polar orthorhombic (Pca21) Hf0.5Zr0.5O2 with Si on 3.12% of the cation sites and Ce on 3.12% of the cation sites, stress-free, one quasi-random Hf15Zr15SiCeO64 cell, single domain, axis 1 the long one and 3 along the polarization as counted from fluorite; r2SCAN (remark: not checked against measurements); elastic constant C11: 358 GPa; elastic constant C22: 383 GPa; elastic constant C33: 371 GPa; elastic constant C23: 131 GPa; elastic constant C13: 107 GPa; elastic constant C12: 139 GPa
wurtzite ZnO with Cd on 8.33% of the cation sites, (0001) film at -1% biaxial strain, one quasi-random Zn44Cd4O48 cell, single domain; PBEsol (remark: not checked against measurements; the gap is narrow, which makes responses unsure); elastic constant C11: 195 GPa; elastic constant C12: 125 GPa; elastic constant C13: 113 GPa; elastic constant C33: 223 GPa; elastic constant C44: 32 GPa